DFT results

ScNbCo2Sb2 in Pmn21, #31, neutral Sc-on-Nb antisite defect, 24-atom cell; r2SCAN; mean outward shift of the defect site's first shell of neighbours 0.110 Å; largest shift of a host atom 0.145 Å
Pb2HgS2I2 in C2/m, #12, neutral Pb-on-Hg antisite defect, 35-atom cell; r²SCAN+rVV10; mean outward shift of the defect site's first shell of neighbours 0.393 Å; largest shift of a host atom 0.395 Å
Ir2RhNiAl4 in P4mm, neutral Ni-on-Ir antisite (8-fold site), 32-atom cell; r2SCAN; mean outward shift of the defect site's first shell of neighbours -0.043 Å; largest shift of a host atom 0.046 Å
Ti3CrN4 in Pmmm, neutral Cr vacancy, 32-atom cell; PBEsol; mean outward shift of the defect site's first shell of neighbours 0.048 Å; largest shift of a host atom 0.097 Å
VWMoRu in F-43m, #216, neutral vacant Mo site, 32-atom cell; r2SCAN; mean outward shift of the defect site's first shell of neighbours -0.046 Å; largest shift of a host atom 0.071 Å
ZrIrIn5 in P4/mmm, neutral Zr-on-In antisite (12-fold site), 28-atom cell; r2SCAN; mean outward shift of the defect site's first shell of neighbours -0.044 Å; largest shift of a host atom 0.119 Å
Ba2AgAuSb2 in P-6m2, neutral Au vacancy, 24-atom cell; r2SCAN; mean outward shift of the defect site's first shell of neighbours -0.027 Å; largest shift of a host atom 0.052 Å
Zr3GaO in Cmcm, #63, neutral vacant O site, 30-atom cell; r2SCAN; mean outward shift of the defect site's first shell of neighbours 0.026 Å; largest shift of a host atom 0.140 Å